Simulation summary

With r2SCAN, we obtain for N1 Zn2 Zr4 (#227) a compression modulus of 136 GPa. Calculations on the (0 0 1) face of Cs$_2$CrO$_4$ (dicesium chromate) (#62) (no spin) with r2SCAN yield an E$_{vac}$ − E$_{VBM}$ of 5.36 eV. Calculations on a neutral Zn vacancy in ZnGeP2 (I-4) (Zn-rich) with r2SCAN yield a formation enthalpy of 3.30 eV. With r2SCAN+rVV10, we obtain for Al4 F30 In4 Mg1 Ni1 (#2) a crystallographic density D$_x$ of 4.33 g/cm^3, an energy relative to the most stable decomposition products of 8 meV atom⁻¹ and a cohesion energy of 4.67 eV per atom. With r2SCAN, we obtain for the Fe4 Na1 Pt2 (1 0 0) surface (#136) an E$_{vac}$ − E$_F$ of 3.25 eV. With rev-vdW-DF2, we obtain for rock-salt germanium(II) telluride a calculated smallest direct gap of 0.33 eV. With r2SCAN+U, we obtain for Cu1 Mg4 O5 (#87) an E$_f$ of -2.56 eV per atom. Calculations on Ba8Ru4TaW3O24 (Pm-3m) with r2SCAN yield a largest atom-resolved magnetic moment of 0.23 μ_B, a saturation magnetic polarisation J$_s$ of 0.02 T, an abs((N_↑ − N_↓)/(N_↑ + N_↓)) at E$_F$ of 96 % and an energy advantage of parallel spin alignment over the best alternative arrangement of 16 meV per magnetic atom. With HSE06, we obtain for Ag1 Al16 Ga7 In8 O48 (#3) (no spin) a crystallographic density D$_x$ of 4.85 g/cm^3. With r2SCAN, we obtain for Cu4 Si1 (#198) an E$_f$ of -0.08 eV per atom. Calculations on the (10-14) surface of TlInSe2 (R-3m) with r2SCAN+rVV10 yield a surface energy of 0.36 J/m2. With r2SCAN, we obtain for Cu1 K1 Pt4 (#187) a crystallographic density D$_x$ of 13.57 g/cm^3, a cohesion energy of 4.73 eV per atom and an electronic density of states at the Fermi level N(E$_F$) of 0.596 per eV per atom. With r2SCAN, we obtain for CaCd2F6 (P-3m1) an average volume per atom of 13.2 A^3/atom. Calculations on Hf2 N3 Y1 (#164) with HSE06 yield a calculated band gap of 0.00 eV. With HSE06, we obtain for Ca(BF4)2 (Pnma) a calculated band gap of 10.61 eV. Calculations on Ba3 Mo2 O9 (#194) with r2SCAN+U yield a magnetic moment of 0.00 μ_B/atom.